Simulation summary

1. rhombohedral lithium bismuthate in R3c, no. 161: MACE-MPA-0 (machine-learned potential) (remark: without LO-TO splitting) highest-frequency Γ mode without LO–TO splitting 617 cm^-1
2. YNiC2 in Amm2: LAK calculated VBM–CBM gap 0.00 eV
3. orthorhombic TiV2NbO8 in Cmm2, no. 35, -3% uniaxial deformation along [001]: PET-OMat-S (machine-learned potential) average volume per atom 10.9 A^3/atom
4. tetragonal lead fluoride in P4_12_12, no. 92: DFT (PBEsol) crystal density 7.671 g/cm³, average distance from each atom to its closest neighbor 2.334 angstrom, lattice parameter a 5.140 angstrom, avg. NN distance at the Pb site (4 neighbors) 2.369 angstrom; vs experiment: PbF2 (phase not stated): density 8.24 g/cm³ (293 K, one of two values)